Simulation summary

Randomly located silicon vacancy defects (V_Si) in V3Si (trivanadium silicide) (Pm-3n, no. 223) (orientational average without atomic motion, starting from ferromagnetic order, defects on 25% of silicon positions or 6.2 out of 100 sites in the crystal) was studied in LDA + Kubo-Greenwood on PBEsol geometries (remark: may be somewhat high, as the method gives the perfect crystal a resistivity too; many defects may have changed form on relaxing), where its ρ0↑ (↑ = spin parallel to the starting moments) equals 190 μΩ·cm and its residual resistivity ρ_↓ of the spin channel antiparallel to the initial magnetic moments equals 190 μΩ·cm.
Within HSE06, a regular Si-Si bond with an added H atom near the SiO2/relaxed Si0.25Ge0.75(001) interface (depth in Si0.25Ge0.75 = 0.7 Å, relative to interface 2) (remark: one site in one model; the passivant doesn't stay bonded at the defect; the defect moves or rebonds away from this site; its rebonding leaves an atom further out short of a bond; not checked against measurements) is found to have an energy gain on capture of a neutral H atom from vacuum (Fermi level at the centre of the Si0.25Ge0.75 gap, positive if exothermic) of 1.27 eV and a binding energy relative to an isolated H atom with the Fermi level at the conduction band minimum of Si0.25Ge0.75 (positive = bound) of 1.69 eV.